1. pristine palladium (111) substrate, surface Pd atom (bonded to 9 Pd, and to F of the adsorbate; level with the adsorbate-free surface's top heavy atom; one of 6 alike) beside reacted F2 (split into 2 × F (on Pd)), coverage 0.95 per nm²: r2SCAN+rVV10 (remark: other products may be lower) smallest bond length d(Pd–Pd) 2.69 Å, longest Pd-Pd bond distance 2.90 Å, r(Pd_surf–F_ads) 2.24 Å